Calculated properties

Formula; Space group; Method; Result
intermetallic Ru3CuAl4; Pmmm; PBEsol; "DOS near EF (about ±0.2 eV) 0.255 states/eV per atom; G_VRH 113.9 GPa; aggregate Young's modulus Y (VRH) 286.1 GPa; Hill-averaged Poisson ratio 0.256; polycrystalline longitudinal sound velocity 6.789 km/s; transverse acoustic velocity vT in polycrystalline form 3.889 km/s"
intermetallic PdIn2; P4/mmm; AM05; "DOS near EF (about ±0.2 eV) 0.380 states/eV per atom; Fermi-surface average of vF 9.774 10⁵ m/s; G_VRH 22.52 GPa; aggregate Young's modulus Y (VRH) 61.71 GPa; c11 96.35 GPa; c12 52.73 GPa"